First-principles data

Y3Rh3Ga8 (Immm) / r²SCAN / G-modulus: 56.1 GPa / elastic modulus (E): 143 GPa / Poisson's ratio: 0.27 / ρ_calc: 7.54 g/cm3 / bulk modulus of elasticity: 105 GPa / AU: 0.16
Sr3Nb2VO9 (#164) / r2SCAN+U / G-modulus: 96.6 GPa / elastic modulus (E): 241 GPa / Poisson's ratio: 0.25 / ρ_calc: 5.55 g/cm3 / bulk modulus of elasticity: 159 GPa / AU: 0.15
Y3NiAl3Ge2 (#189) / r²SCAN / G-modulus: 62.3 GPa / elastic modulus (E): 153 GPa / Poisson's ratio: 0.23 / ρ_calc: 5.28 g/cm3 / bulk modulus of elasticity: 92.0 GPa / AU: 0.68
MgAg5Zn4 (#123) / r²SCAN / G-modulus: 29.8 GPa / elastic modulus (E): 81.1 GPa / Poisson's ratio: 0.36 / ρ_calc: 8.57 g/cm3 / bulk modulus of elasticity: 97.1 GPa / AU: 5.9
YBi2NiO6 (#146) / r2SCAN+U / G-modulus: 40.2 GPa / elastic modulus (E): 109 GPa / Poisson's ratio: 0.35 / ρ_calc: 7.87 g/cm3 / bulk modulus of elasticity: 118 GPa / AU: 0.37
Ti3Nb3Sn2 (#155) / r²SCAN / G-modulus: 37.7 GPa / elastic modulus (E): 104 GPa / Poisson's ratio: 0.38 / ρ_calc: 7.49 g/cm3 / bulk modulus of elasticity: 143 GPa / AU: 0.63
CsIOF4 (#62) / r²SCAN / G-modulus: 6.4 GPa / elastic modulus (E): 16.5 GPa / Poisson's ratio: 0.30 / ρ_calc: 4.06 g/cm3 / bulk modulus of elasticity: 13.1 GPa / AU: 0.68
Pd9InAl2 (#123) / r²SCAN / G-modulus: 46.6 GPa / elastic modulus (E): 128 GPa / Poisson's ratio: 0.38 / ρ_calc: 10.4 g/cm3 / bulk modulus of elasticity: 174 GPa / AU: 2.7